Computed values

Formula	Symmetry	System	Functional	Result
Al2SbAs	I-42d	(103) surface	r2SCAN+rVV10	E<sub>surf</sub> 1.01 J/m²
orthorhombic SrMgO<sub>2</sub>	No. 62	-	DFT-HSE06	calculated direct gap E<sub>g</sub>^dir 5.25 eV; calculated band gap including spin-orbit coupling 5.24 eV
orthorhombic SrBiO<sub>2</sub>Cl	No. 63	-	DFT-r2SCAN	calculated density 6.03 g/cm3; decomposition energy (negative if stable) -52 meV/atom; cohesive energy per atom 4.44 eV/atom
orthorhombic BaSrMgAs<sub>2</sub>	No. 36	-	r2SCAN+rVV10	incompressibility 41 GPa